Q: What does r2SCAN+rVV10 give for a SrZrO₃/BaZrO₃ superlattice (perovskite structure, (111) orientation) (period of 3 + 1 cation planes, relaxed to zero stress) (remark: not checked against measurements)?
A: The total energy minus the combined energy of 0.75 SrZrO₃ and 0.25 BaZrO₃, each in the perovskite structure is 45.2 meV per formula unit.

Q: What does LAK on r2SCAN geometries give for an O atom (bonded to 3 Ga; 3.40 Å from the defect) at interstitial H (charge +1; as a hydroxyl; nearest metals Ga at 2.3 Å, Ga at 2.5 Å, Ga at 2.7 Å, In at 2.9 Å and In at 3.1 Å) in amorphous indium gallium oxide with an atomic In:Ga ratio of 1:5 (remark: such values missed their lab check; a learned potential made the glass)?
A: The ¹⁷O NMR quadrupolar coupling parameter C_Q is 6.04 MHz.

Q: What does HSE06 on r2SCAN geometries give for an O atom (bonded to 1 In, 1 Ga and 1 Zn at 1.87 to 2.13 Å) in amorphous In-Ga-Zn oxide (In:Ga:Zn = 3:1:1) (defect-free, quenched sample 7) (remark: such values missed their lab check; a learned potential made the glass)?
A: The ¹⁷O NMR quadrupolar coupling parameter C_Q is 4.48 MHz.

Task: estimate the r2SCAN+rVV10 result for ferroelectric t-PbZr₀.₅Ti₀.₅O₃(001) (P4mm) between (001)-oriented platinum plates with no voltage across them (16 cation planes thick, ending in (Zr,Ti)O2 below and PbO above, ordered alloy, fcc Pt strained to fit the film, abrupt single-domain model, polarized away from the top interface) (remark: not checked against measurements).
Answer: electric field across the film thickness (negative when opposing the polarisation) -3.4 MV/cm

Q: What does r2SCAN+rVV10//rev-vdW-DF2 give for the reaction Pt(CH₂CHCH₂)₂* + H* → Pt(CH₂CHCH₂)* + CH₃CHCH₂* on the Pt(111) surface (remark: this method puts whole depositions too far uphill)?
A: The reaction energy at infinite separation of the adsorbed species is -0.01 eV.

Task: estimate the optB88-vdW//rev-vdW-DF2 result for N adatom on Ru(0001) precovered with 2.0 CH₂CHCHCH₂ per nm² (in-plane cell area 1.02 nm²) (remark: the same calculation in rev-vdW-DF2 missed its lab check on clean surfaces).
Answer: ΔE_form (ref. NH₃(g) and H₂(g)) -0.38 eV and weakening of adsorption relative to the clean surface (positive if weaker) 0.00 eV

Task: estimate the PW6B95-D3(BJ)//ωB97X-D3(BJ) result for the gas-phase abstraction Rh(EtCp)(chd) + CH3 → Rh(cyclo[CH2CHCHCHCHCH])(EtCp) + CH4 (chd: 1,3-cyclohexadiene) (remark: the same calculation in ωB97M-V missed its lab check on transition metals' reaction enthalpies).
Answer: enthalpy of reaction at 298 K -107.4 kJ mol⁻¹

Task: estimate the r2SCAN molecular dynamics result for one impact of a neutral 50 eV Ar atom on α-Al₂O₃(0001) covered by 15.3 bridging OH groups per nm² (straight down the normal, aimed 1.44 Å off the H atom sitting 0.8 Å above the top and 0.95 Å off the O atom at the top, slab at 0 K, depth measured downward from the host's highest atom, negative above) (remark: the total energy wasn't well conserved; one trajectory, not a mean).
Answer: instantaneous slab kinetic energy (t = 25.1 fs) 12.05 eV, instantaneous slab kinetic energy (t = 32 fs) 13.95 eV, instantaneous slab kinetic energy (t = 114.1 fs) 13.92 eV, instantaneous slab kinetic energy (t = 177.3 fs) 12.97 eV, instantaneous slab kinetic energy (t = 211.5 fs) 12.43 eV and instantaneous slab kinetic energy (t = 260.9 fs) 11.93 eV

Task: estimate the HSE06 on r2SCAN geometries (VASP) result for Zr_B at the (111) CTB in BAs (No. 216) (rotation twin, q = +1, ΔE = E(defect at twin) − E(defect in bulk on the polar fault's lower-energy side)) (remark: not checked against measurements; uncertain by about 0.005 eV from the potential step across the fault).
Answer: relative defect energy ΔE at a hexagonal (h) site 1.1 Å from the fault mid-plane towards the anion-polar face 0.215 eV and site energy at 1.7 Å from the fault center toward the cation face (cubic stacking) -0.075 eV

Task: estimate the DFT (PBEsol) result for atomic oxygen adsorbed on the (110) surface of W (No. 229) (unreconstructed vicinal (5 4 1̄) surface, steps along [11̄1], terrace width 11.6 Å, one O per 8.2 Å of step length, O at a step site, bound to 2 step-edge W).
Answer: height h above the ideal (unrelaxed) step edge 1.12 angstrom, lateral distance from the unrelaxed step edge (positive towards the lower terrace) 0.59 angstrom and shortest O-W interatomic distance 1.92 angstrom

Task: estimate the DFT (PBEsol) result for a pair made of a substitutional tin atom and lithium in an interstitial position in diamond-cubic Ge (No. 227) (C_2v configuration in charge state +1, lattice parameters fixed to experiment).
Answer: mean Li–Ge distance over 4 neighbors of the defect Li atom in a 64-site cell with one k-point 2.551 angstrom

Q: What does RPBE//rev-vdW-DF2 give for the reaction Mo((CH3)3CN)2(N(CH3)2)2* → Mo((CH3)3CN)2(N(CH3)2)* + N(CH3)2* on Mo(321) precovered with 3.0 N(CH3)2 per nm² (in-plane cell area 1.67 nm²) (remark: the program warned about an electronic state; an adsorbed state may be short-lived; the reactant is unbound in this method, so this means little)?
A: The energy barrier for the surface reaction from the adsorbed initial state is 6.21 eV.

Task: estimate the r2SCAN+rVV10 result for the reaction O-H* + InMe3 → O-InMe2* + CH4 (first ligand exchange) on low-cristobalite SiO₂(101) carrying 2.4 TMS-capped sites (OSiMe3) and 2.4 OH per nm² (in-plane supercell area of 1.63 nm²) (remark: this method missed its lab check on barriers).
Answer: Ea (from the adsorbed state) 0.71 eV, energy of the transition state with respect to the infinitely separated reactants -0.01 eV, E(TS) − E(adsorbed products) 1.43 eV and effective activation barrier E_eff (maximum height of any state above any preceding state, desorption included) 0.71 eV

Q: What does RPBE give for Ni at the coincidence interface of Cu(111) with Ti(0001) (one solute atom per 0.66 nm², matched at 4:3 surface cells, rotated by 30°, Ti strained by -0.6% and -0.6%) (remark: not checked against measurements; an idealized interface, with no sites tried inside the Ti)?
A: The solute binding energy at the most stable site relative to a substitutional site in bulk Cu, negative if bound is -0.27 eV.

Q: What does HSE06 ΔSCF on HSE06+D3(BJ) geometries give for a Hf atom (bonded to 6 O at 1.92 to 2.39 Å; 2.5 Å from the defect's centre; 6.1 Å into the amorphous HfO2 from the interface) at an O vacancy (charge +2; 4.2 Å into the amorphous HfO2 from the interface) in a stack of a-HfO₂/ML-MoS₂ (remark: atoms' shifts narrowly missed their lab check; one small model of the interface; the frozen core made Hf's shifts 21% too large in test molecules)?
A: The ΔBE(Hf 4f) vs. the interior mean of defect-free amorphous HfO₂ is 0.48 eV.

Task: estimate the r2SCAN with half a core hole result for an O atom (neighbours Ga at 1.82 Å (which has 3 O), Zn at 1.97 Å (4 O), In at 2.26 Å (6 O); 1.74 Å from the defect) at an O vacancy (charge 0; the missing O was bonded to 1 In, 1 Ga and 1 Zn; nearest metals Ga at 1.4 Å, Zn at 2.0 Å, In at 2.0 Å, In at 3.3 Å and Zn at 3.4 Å) in amorphous InGaZnO_x (In/Ga/Zn molar ratio 2/3/1) (smeared by 1 eV, energy axis anchored to the peak position measured for ZnO) (remark: such values missed their lab check; a learned potential made the glass).
Answer: leading-edge position of the O K-edge XAS at σ_abs = 0.25 Mb 531.28 eV, intensity-weighted mean energy of the O K-edge absorption (528–548 eV) 538.54 eV, O K-edge XAS peak position (1st of 5 peaks) 532.7 eV, O K-edge NEXAFS peak energy (2nd peak out of 5) 534.0 eV, O K-edge XAS peak energy E_peak (3rd of 5) 535.9 eV and O K-edge NEXAFS peak position (4th of 5) 540.8 eV

Q: What does DFT (r2SCAN) give for an In atom (bonded to 5 O and 1 H; to 5 O without the defect; 1.94 Å from the defect) at interstitial H (charge -1; as H on metal; nearest metals In at 1.9 Å, In at 1.9 Å, In at 2.3 Å, In at 3.0 Å and Zn at 3.6 Å) in amorphous indium zinc oxide with an atomic In:Zn ratio of 5:1 (remark: such values missed their lab check, which had only other elements; a learned potential made the glass; usually not the lowest form at this charge; the sign means little, as η is near 1)?
A: The QCC C_Q for In-115 is -189 MHz and the EFG tensor asymmetry is 0.93.

Q: What does r2SCAN+rVV10//rev-vdW-DF2 give for the reaction SiI3OC(CH3)(CHC(CH3)(O))* → SiI2OC(CH3)(CHC(CH3)(O))* + I* on Ni/Si-terminated NiSi(010) (axes b < a < c) (remark: the same calculation in rev-vdW-DF2 missed its lab check; a lower, chelated state may have been missed; the barrier may be too low, as DFT didn't follow the whole path; it probably has a faster way to split)?
A: The energy barrier for the surface reaction from the adsorbed initial state is 0.36 eV.

Task: estimate the B3LYP-D4/C-PCM with no outer waters result for aqueous [Ru(C3H2O4)3]³⁻ (octahedral, doublet, ligand bound by 6 carboxyl O; ligand, in any protonation state: malonate).
Answer: length of the shortest bond between Ru and a carboxyl O of the ligand 2.030 angstrom and longest bond distance between Ru and a carboxyl O of the ligand 2.060 angstrom

Q: What does r2SCAN molecular dynamics give for the P recoil in GaP (No. 216) (primary knock-on atom with 4 bonds to Ga, initial velocity along [-0.08 -1 -0.75], 33° from head-on with a bonded neighbor, aimed 0.6 Å wide of the P atom 3.8 Å ahead, 144-atom system at 0 K) (remark: not checked against measurements; from the kinematics of one head-on collision with a free atom)?
A: The lowest Xe ion impact energy that can deliver the threshold recoil for any residual damage is 31.9 eV and the threshold electron energy for any lasting knock-on damage is 227 keV.

Q: What does hybrid DFT (HSE06) give for the As_Ga substitutional defect near the Al₂O₃/In₀.₅Ga₀.₅As(110) interface (in In₀.₅Ga₀.₅As, 5.0 Å off interface 2, lower face (110) of In₀.₅Ga₀.₅As against Al₂O₃, bonded to 4 As) (remark: one site in one model)?
A: The net spin magnetic moment in charge state +1 is 1 Bohr magnetons, the shortest bond distance from the As atom, to a neighboring As, charge state +1 is 2.542 angstrom, the IAO atomic charge of As for the defect in charge state +1 is 0.25 e and the maximum on-site spin moment from Hirshfeld partitioning, on As, charge state +1 is 0.18 Bohr magnetons.

Q: What does hybrid DFT (HSE06) give for a pair made of carbon replacing silicon and titanium replacing silicon in beta-Si₃N₄ (lowest-energy structure taken separately for each charge) (remark: not checked against measurements)?
A: The relaxation volume at charge -1, Fermi level at the top of the valence band is 2.5 Å³ and the charge-state -1 relaxation volume, Fermi level pinned to the conduction band edge is 0.3 Å³.

Q: What does DFT (r2SCAN) give for an In atom (with a share of the trapped electrons; neighbours O at 2.03, 2.15, 2.21, 2.34 and 2.48 Å; nearest metal In at 2.91 Å; 2.78 Å from the defect) at interstitial H (charge -1; as a hydroxyl; nearest metals In at 2.4 Å, In at 2.6 Å, In at 2.8 Å, In at 2.8 Å and In at 3.5 Å) in amorphous indium gallium oxide with an atomic In:Ga ratio of 3:1 (remark: not checked against measurements; a learned potential made the glass; it may ionize in a larger cell; metals trap two of the electrons, and in HSE06 such forms are almost never as stable as charge +1; includes a lasting rearrangement of the glass; without the cell's charged background, about 0.2 eV higher per unit of positive charge; with the core hole its sign may differ)?
A: The initial-state In 1s core-level binding energy shift relative to the In average in the defect-free film is 0.30 eV and the initial-state ΔBE(In 1s) vs. the same atom without the defect is -0.02 eV.

Task: estimate the r2SCAN molecular dynamics result for the recoil ejection of H from the surface of hydroxylated m-HfO₂(001) (7.6 bridging OH nm⁻²) (outermost H atom with 1 H-O bond to the surface, 6.641 eV recoil along the outward surface normal, 1.06 nm² cell, 0 K, single trajectory).
Answer: potential energy change at 1.57 fs 1.60 eV, potential energy change at 3.53 fs 3.77 eV, potential energy change at 6.69 fs 5.06 eV, potential energy change at 11.82 fs 5.14 eV and potential energy change at 17.66 fs 5.21 eV